Calculated properties

1. CuGaCl4 (space group Cmmm), P = 4 GPa: HSE06 hybrid DFT calculated band gap 1.72 eV
2. Na2Li2OSe (space group R3m), at 12 GPa: WC calculated band gap 2.22 eV
3. La2ReO5 (space group P4/n): HSE06 hybrid DFT calculated band gap 2.00 eV
4. TaMoCN (space group P-6): vdW-DF2 calculated band gap 0.00 eV
5. HfZrS2Se2, 2D slab, -1% in-plane biaxial strain: HSE03 calculated band gap 1.04 eV
6. Au4NF (space group I-4m2): r2SCAN meta-GGA calculated band gap 0.00 eV
7. BAlP2 (space group P-4m2): DFT (PBE) calculated band gap 0.72 eV
8. Hf2NbMoN4 (space group P3m1), +1.6% biaxial strain in the (0001) plane: r2SCAN meta-GGA calculated band gap 0.00 eV